At the PBEsol level, Sn3As2Se6 in P-3, #147 shows a DOS near E_F (about ±0.4 eV) of 0.251 states/eV per atom.
At the HISS level, an As dopant on a N site (As(N)) (site 2 of 3) in wurtzite-derived Zn3MoN4 (site fraction 1/16) shows a theoretical largest energy gap near the Fermi level of 2.575 eV and a theoretical E_LUMO − E_HOMO of 2.575 eV.
At the PBEsol level, Li2IrI6 in P-31m, #162 (remark: doubtful: it includes the strain energy of another functional's geometry) shows a heat of formation of -0.8 eV per atom.
According to LDA, a P dopant on a Se site (P(Se)) in CoSe in P-3m1, #164 (site fraction 1/18) has a DOS near E_F (about ±0.4 eV) of 0.934 states/eV per atom.
According to HSE06, Mn5BeTe6 in Cm (remark: not the ground state) has an atomic volume of 31 Å3/atom.
At the HSE06 level, a Ta dopant on a vanadium site (Ta(V)) in Rb2VCl5Br in I4mm, #107 (site fraction 1/4) shows a DOS near E_F (about ±0.4 eV) of 0.002 states/eV per atom, a total spin magnetic moment of the cell of 4 μB and a largest single-site spin moment (m_max) of 1.844 μB.
At the HSE06 level, a (10-10)-oriented surface of Sc4Rh2NiGa in R-3m, #166 (thickness t = 3.9 Å) shows a DOS near E_F (about ±0.2 eV) of 0.521 states/eV per atom.
According to LAK, ordered Ga0.2Al0.8As0.8Sb0.2 in Cm, #8 has a conduction-band effective mass of 0.12 m_e.
At the PBEsol+SOC level, cotunnite-type EuCl2 shows a largest single-site spin moment (m_max) of 6.648 μB and a maximum absolute m_orb over all atomic sites of 0.035 μB.
According to HSE03, a (100) film of Pd8CuIn2 (about 13 Å thick (on the ordered crystal's own axes), with Ga for the outermost In) has a theoretical bandgap of 0.0 eV.
At the HISS level, a Ge dopant on a Si site (Ge(Si)) (next to 3 Mo and 3 Ti) in Ti5MoC4Si2 in P3m1, #156 (site fraction 1/8) shows a DOS near E_F (about ±0.4 eV) of 0.225 states/eV per atom.
At the PBEsol level, a (110)-oriented film of Sc2CoGa (~9 Å thick, outermost Ga replaced by Ru) shows a work function Φ of 3.8 eV.
According to PET-MAD-S 1.6 (machine-learned potential), neutral antisite Sc on the Mg sublattice (Sc(Mg)) (next to 10 Mg and 2 Sc) in Mg7Sc in I4/mmm, #139 (Mg-rich limit, 72-atom supercell) has a formation energy of 0.2 eV.
At the LDA level, a (11-20)-oriented surface of Fe6Co in R-3, #148 (thickness t = 15.7 Å) shows a work function Φ of 4.3 eV.
According to r2SCAN, a (100)-oriented surface of CsBeF3 in P2_12_12_1, #19 (thickness t = 7.2 Å) (remark: doubtful) has a theoretical bandgap of 7.1 eV.
At the HSE12 level, the (100) surface of Mg2Y2Cu in Ibam (12.7 Å film) (remark: doubtful: it includes the strain energy of another functional's geometry) shows a specific surface energy of 1.2 J/m^2.